{"formula": "monoclinic C3Ti2V2", "sg": "C2/m, #12", "xc": "r2SCAN", "Ti 3d contribution to N(E_F) in states per eV per Ti atom": 0.35, "V 3d contribution to N(E_F) in states per eV per V atom": 0.84, "C 2p contribution to N(E_F) in states per eV per C atom": 0.059}
{"formula": "orthorhombic Ge2Ir4Si2Zr3", "sg": "Immm, #71", "xc": "r2SCAN", "per-atom electron population of the occupied Ge(4p) states": 3.0, "normalized first moment of the occupied Ge 4p projected density of states about E_F [eV]": -3.80, "per-atom electron population of the occupied Si(3p) states": 2.9, "normalized first moment of the occupied Si 3p projected density of states about E_F [eV]": -4.74}